DFT results

Ba2Ca2HfTi3O12 [P-4] by LDA (remark: doubtful: the cell and its end members may not have kept one structure) -> energy of mixing from BaCaTi2O6 and BaCaHf2O6 in the I-42m structure 5.785 meV/atom
BaCaHfTiO6 [I-4] by PBE+U (remark: doubtful: it includes the strain energy of another functional's geometry) -> energy of mixing from BaCaTi2O6 and BaCaHf2O6 in the I-42m structure 3.054 meV/atom